Calculated properties

compound; space group; case; theory; remark; σp (direct multiphonon, 300 K, q = 0) [cm²]
4H-SiC; P63mc; Si on C's site next to interstitial H, on the hexagonal site of C, net spin 0 μB at charge +1 and 1 μB at charge 0, in a metastable form at charge +1; HISS + one-dimensional multiphonon theory with HSE06 coupling; "one charge is never the lowest (negative U); one vibration describes it poorly; from an extrapolated curve; such values missed their lab check badly, and real capture can be far faster"; 1.9e-19